Computed values

Ca5Y3Se8 (calcium yttrium selenide) (R-3m) by r2SCAN+rVV10 => hyperbolic bandwidth 0.00 eV, interband ε_2 averaged over 800–2500 nm 2.6
BiScS3 (bismuth scandium sulfide) (P2_1/m) by r2SCAN+rVV10 shifted to the HSE06 gap => calculated onset energy in excess of the band gap E_g 0.47 eV, optical absorption edge at 10 μm⁻¹ (direct transitions only) 3.06 eV, α_dir(589 nm) 0.097 per μm, ideal solar cell efficiency for a 0.5 μm thick absorber with direct absorption only 13.6 %
Zr-Ir-Pd compound Zr4Ir3Pd (Pm) by DFT-r2SCAN => shear modulus G 43.7 GPa, Young modulus 121 GPa, Poisson ratio (ν) 0.38, mass density 11.7 g/cm³, hydrostatic bulk modulus 158 GPa, Ranganathan–Ostoja-Starzewski anisotropy index 1.6
BiSb (bismuth antimonide) (Imm2) by r2SCAN+rVV10 => mean atoms-in-molecules (AIM) charge on Bi 0.25 e, mean atoms-in-molecules (AIM) charge on Sb -0.25 e
La-Fe-Al compound La2Fe9Al (Cmmm) by DFT-r2SCAN => modulus of the aluminum nuclear quadrupole coupling e²Qq/h 8.88 MHz, position of the highest-frequency peak in the aluminum NQR spectrum 2.45 MHz
Br4 Cs1 O1 Pa1 (C2/m) by r2SCAN+rVV10 => mean atoms-in-molecules (AIM) basin volume for Cs 36.9 Å³, mean atoms-in-molecules (AIM) basin volume for Pa 18.0 Å³, mean atoms-in-molecules (AIM) basin volume for O 16.7 Å³, mean atoms-in-molecules (AIM) basin volume for Br 38.6 Å³
SrV2O6 (strontium vanadium oxide) (P-31m) by DFT-r2SCAN => m_e* (∥ ab) 1.2 m₀
Pt2CuB2 (I4/mmm) by DFT-r2SCAN => ρλ figure of merit along the worst transport axis 38.5 ×10⁻¹⁶ Ω m²
Sc6Mg2CO (Fm-3m) by DFT-r2SCAN => volume-normalized absorption cross section of a small nanosphere in water (400–700 nm) 16 μm²/μm³, volume-normalized absorption cross section of a small nanosphere in water (700–1350 nm) 5.6 μm²/μm³
Mg2PaPuO8 (Cmmm) by DFT-r2SCAN => m_e* (DOS) 10 m₀, conduction-band effective DOS at room temperature 8e+20 cm^-3, energy difference from the first conduction band to the next with the same spin 0.02 eV, hole effective mass 1.5 m₀, effective hole mass for density of states calculations 5.8 m₀, N_V (300 K) 3.5e+20 cm^-3
RhSnTe4 (C2/m) by r2SCAN+rVV10 => occupied Te 5s band center relative to the Fermi level -11.15 eV, per-atom electron population of the occupied Te(5p) states 4.1, occupied Te 5p band center relative to the Fermi level -2.75 eV
BaAgGe (barium silver germanide) (Imm2) by DFT-r2SCAN => formation energy per atom -0.48 eV/atom
CsRuS2 (cesium ruthenium sulfide) (C2/m) by r2SCAN+rVV10 => magnetic moment per atom 0.00 Bohr magnetons per atom
Ti-Rh-Pd compound TiRhPd2 (P4/mmm) by DFT-r2SCAN => atomic volume 14.5 Å³ per atom
ZrMnC (zirconium manganese carbide) (P-62m) by DFT-r2SCAN => interband imaginary permittivity ε″ at 0.5 eV 31, interband imaginary permittivity ε″ at 0.75 eV 24, interband imaginary permittivity ε″ at 1 eV 25, interband imaginary permittivity ε″ at 1.25 eV 24, interband imaginary permittivity ε″ at 1.5 eV 22, interband imaginary permittivity ε″ at 2 eV 28
FrAcS2 (francium actinium sulfide) (R-3m) by r2SCAN+rVV10 shifted to the HSE06 gap => RI at 589 nm (polarization ⊥ c) 2.19, real part of the refractive index for E ∥ c at 589 nm 2.13
C9H11Cd2NO13 (P-1) by r2SCAN+rVV10 => EFG tensor eigenvalue V_zz for N -7.86 ×10²¹ V/m², EFG asymmetry (N) 0.26, modulus of the nitrogen nuclear quadrupole coupling e²Qq/h 3.88 MHz, position of the highest-frequency peak in the nitrogen NQR spectrum 3.16 MHz
BaAl2Si2 (barium aluminum silicide) (I4/mmm) by DFT-r2SCAN => EFG tensor eigenvalue V_zz for Ba -0.96 ×10²¹ V/m², EFG asymmetry (Ba) 0.00, modulus of the barium nuclear quadrupole coupling e²Qq/h 5.51 MHz, position of the highest-frequency peak in the barium NQR spectrum 2.75 MHz, EFG tensor eigenvalue V_zz for Al 0.03 ×10²¹ V/m², EFG tensor eigenvalue V_zz for Si 0.20 ×10²¹ V/m²
Sc-Ni-Ru compound Sc3NiRu2 (Cmmm), 99Ru Mössbauer spectrum by DFT-r2SCAN => isomer shift at Ru nuclei with respect to a metallic Ru absorber -0.10 mm/s, quadrupole coupling eQV_zz at the Ru site -0.16 mm/s, EFG tensor eigenvalue V_zz for Ru -2.09 ×10²¹ V/m², EFG asymmetry (Ru) 0.47
Tb2Al3Si2 (terbium aluminum silicide) (C2/m) by DFT-r2SCAN => volume-normalized absorption cross section of a small nanosphere in water (400–700 nm) 11 μm²/μm³, volume-normalized absorption cross section of a small nanosphere in water (700–1350 nm) 4.2 μm²/μm³
K3TlCe2S6 (potassium thallium cerium sulfide) (C2/m) by r2SCAN+rVV10 shifted to the HSE06 gap => n at 589 nm along the indicatrix axis 30° from the crystallographic c axis 2.33, b-axis refractive index at 589 nm 2.69, refractive index n at 43° from [100] (λ = 589 nm) 2.98
BaSr3Cl8 (barium strontium chloride) (I4/mmm) by r2SCAN+rVV10 => EFG tensor eigenvalue V_zz for Ba 0.00 ×10²¹ V/m², EFG tensor eigenvalue V_zz for Cl -1.02 ×10²¹ V/m², EFG asymmetry (Cl) 0.18, modulus of the chlorine nuclear quadrupole coupling e²Qq/h 2.01 MHz, position of the highest-frequency peak in the chlorine NQR spectrum 1.01 MHz
Zr4Co3Ir (Pmmm), 193Ir Mössbauer spectrum by DFT-r2SCAN => isomer shift at Ir nuclei with respect to a metallic Ir absorber 1.97 mm/s
F6 Mn3 O1 (P1) by r2SCAN+U => Mn–O nearest-neighbor distance 1.84 Å, Mn–F nearest-neighbor distance 1.85 Å